{"compound": "TiB (001) [Pnma]/PbBr2 (101) [Pnma]", "method": "r²SCAN+rVV10 with HSE06 band edges", "remark": "this method failed a lab check: a barrier's change between two metals on one substrate", "electron barrier height [eV]": 0.39}
{"compound": "a-TiO1.71N0.19 gate dielectric on 4H-SiC", "method": "r²SCAN with hybrid band edges", "remark": "a learned potential made the glass; this method failed a lab check: barrier for electrons", "electron tunneling barrier [eV]": -0.496}
{"compound": "Pd(111) on SiO2(111) (α-cristobalite structure)", "method": "r²SCAN+rVV10 with HSE06 band edges", "electron barrier height [eV]": 3.20, "measured": "Pd on SiO2 (amorphous): Schottky barrier for electrons 4.2 eV (film)"}
{"compound": "BiOBr monolayer contacted by ZrN (100)", "method": "r²SCAN+rVV10 with HSE06 band edges", "remark": "this method failed a lab check: a barrier's change between two contacts, against spectra", "electron barrier height [eV]": -0.954}